Calculated properties

Zr6N2O in Pnnm, no. 58; r2SCAN+D3(BJ)-ATM; electronic density of states near the Fermi level (within about 0.4 eV): 0.636 states/eV per atom